Hf2ZrNiPt2Al3 (Amm2) by r2SCAN → R(450 nm) 51 %, R(550 nm) 54 %, R(633 nm) 57 %, R(650 nm) 57 %
AcAg₄Cd₂ (I4/mmm) by r2SCAN → R(450 nm) 56 %, R(550 nm) 61 %, R(633 nm) 66 %, R(650 nm) 67 %
Mg₈PdSi₂ (C2/m) by r2SCAN → R(450 nm) 68 %, R(550 nm) 61 %, R(633 nm) 60 %, R(650 nm) 60 %
Ba2SrAlO (P4/mmm) by r2SCAN+rVV10 → R(450 nm) 37 %, R(550 nm) 40 %, R(633 nm) 39 %, R(650 nm) 40 %
Mg₃ZnGa (P1) by r2SCAN → R(450 nm) 82 %, R(550 nm) 80 %, R(633 nm) 81 %, R(650 nm) 81 %
ZrTi₂ZnC (P4/mmm) by r2SCAN → R(450 nm) 50 %, R(550 nm) 53 %, R(633 nm) 49 %, R(650 nm) 49 %
NbMnFeSn (F-43m) by r2SCAN → R(450 nm) 51 %, R(550 nm) 47 %, R(633 nm) 53 %, R(650 nm) 53 %
LuMg₃Rh₄ (R3̄m) by r2SCAN → R(450 nm) 50 %, R(550 nm) 53 %, R(633 nm) 56 %, R(650 nm) 59 %
La₂Rh (Cmcm) by r2SCAN → R(450 nm) 49 %, R(550 nm) 49 %, R(633 nm) 57 %, R(650 nm) 58 %
Ti4AuSnC2 (P-6m2) by r2SCAN → R(450 nm) 46 %, R(550 nm) 50 %, R(633 nm) 50 %, R(650 nm) 49 %
LaPdGaN (P4/nmm) by r2SCAN → R(450 nm) 27 %, R(550 nm) 28 %, R(633 nm) 29 %, R(650 nm) 31 %
Pd₈Al₂Se (P4/mmm) by r2SCAN → R(450 nm) 60 %, R(550 nm) 64 %, R(633 nm) 66 %, R(650 nm) 67 %
ordered Hf₀.₅Zr₀.₅TaSi (I4mm) by r2SCAN → R(450 nm) 50 %, R(550 nm) 53 %, R(633 nm) 54 %, R(650 nm) 54 %
Y₂Ni₅Si₄ (Fmmm) by r2SCAN → R(450 nm) 39 %, R(550 nm) 36 %, R(633 nm) 41 %, R(650 nm) 44 %
Mg₇Ag₂Ga (P3m1) by r2SCAN → R(450 nm) 78 %, R(550 nm) 73 %, R(633 nm) 71 %, R(650 nm) 70 %
NaAmO₂ (I4₁/amd) by r2SCAN → R(450 nm) 11 %, R(550 nm) 7 %, R(633 nm) 3 %, R(650 nm) 2 %